Calculated properties

rhombohedral Mn3Ag4O8 [R32] | r2SCAN meta-GGA | energy of formation -1.3 eV per atom
tetragonal In2CuAsTe2 [I-4m2] | r2SCAN meta-GGA | free path beyond which half of the heat is carried at 300 K by the Boltzmann equation in r2SCAN 118.4 nm | share of the heat-carrying phonons' scattering that is by four-phonon collisions at 300 K by the Boltzmann equation in r2SCAN 16.2 %
monoclinic ZrY2N3 [C2/m] | r2SCAN meta-GGA | width of the clear window above the lowest plasmon 0.71 eV | width of the hyperbolic range of photon energy 0.00 eV | chroma C* 52 | lightness L* 34 | redness a* 46 | yellowness b* -24
La2N [R-3m] | DFT-LDA | density 6.57 g/cm³ | energy above competing phases 26 meV/atom | states at Fermi level 1.00 per eV per atom
monoclinic WSc2C2 [C2/m] | DFT (PBEsol) | net moment 0.0 μB per atom
YRh3Si2 [Imma] | r2SCAN meta-GGA | volume 16 Å³ per atom
tetragonal Bi3Ba7O2(110) slab [I4/mmm] | r2SCAN meta-GGA | work function 2.1 eV
CaZn2As2 [P-3m1], temperature: 300 | r2SCAN meta-GGA | lattice thermal conductivity along c at 300 K by the Boltzmann equation in r2SCAN 3.31 W/(m K)
rhombohedral Al4CdAs4S [R3m] | r2SCAN meta-GGA | energy of formation -0.7 eV per atom
monoclinic ordered BeGeAs0.5P1.5 [C2] | HSE06 hybrid DFT | computed band gap 1.5 eV
orthorhombic Zn2MgSe3 [Imm2] | a fit to the RPA's screening (on r2SCAN's bands) | inverse range of the screening 1.20 Å⁻¹
orthorhombic Bi2Pb2Mg [Cmc2_1] | r2SCAN+rVV10 | net moment 0.0 μB per atom